When a Ga atom (neighbours O at 1.90, 1.94, 2.02 and 2.15 Å; H at 1.56 Å; nearest metal Ga at 2.95 Å; 1.56 Å from the defect) at an O vacancy holding one H (charge -1; as H on metal; the missing O was bonded to 2 Ga and 1 Zn; nearest metals Ga at 1.9 Å, Zn at 2.5 Å, Ga at 2.9 Å, Ga at 3.1 Å and In at 3.6 Å) in InGaZnO₄ in the amorphous state is calculated with r2SCAN ΔSCF (remark: not checked against measurements; a learned potential made the glass; metals trap two of the electrons, and in HSE06 such forms are almost never as stable as charge +1; includes a lasting rearrangement of the glass; without the cell's charged background, about 0.2 eV higher per unit of positive charge), the ΔBE(Ga 2p) relative to the Ga mean in the defect-free film is -0.19 eV.